Computed values

2D heterostructure WSeS/PtTeSe
functional: r2SCAN+rVV10
binding energy: 16.13 meV/Å²
spacing: 3.362 Å
interface dipole: -0.047 eV